Computed values

At the DFT (PBEsol) level, M'-LuTaO4 (P2/c) (+1.5% biaxial strain in the (010) plane, other dimensions held) shows a hole mass (harmonic mean over directions) of 1.392 m_e, a median energy of the optical transitions of 8.309 eV, an energy relative to the unstrained cell of 6.674 meV/atom and a mean in-plane stress, positive in tension of 6.325 GPa.

At the B3LYP level, RhSeSO₈ (Cm, No. 8) (at 2 GPa) shows a net magnetic moment of 0.09 μB per atom.

According to DFT (r2SCAN), PuFe₂Si₂ (I4/mmm, No. 139) (remark: not the ground state; doubtful: it relaxed to a cell whose proportions differ from the given one's by over 8%) has a volume of 15.8 Å³ per atom.

At the DFT (PBEsol) level, Ag5F4I (I4/m) shows a volume of 16.7 Å³ per atom.

According to hybrid DFT (HSE06), ScInS₂ (P6₃/mmc, No. 194) (-1% biaxial strain in the (10-10) plane) has a mean electron effective mass of 0.39 electron masses.

According to DFT (PBEsol), V₃Ru₂Fe₂ (C2/m, No. 12) (spins parallel) has a volume of 12.3 Å³ per atom.

At the DFT (PBEsol) level, Mg₂Hg₂Zn₃CuS₈ (Pm, No. 6) shows a formation energy of -0.67 eV per atom.

According to rev-vdW-DF2, Ca₂PbCl₆ (P3̄1m, No. 162) (P-31m order with 67% unlike pairs) has a volume of 28.7 Å³ per atom.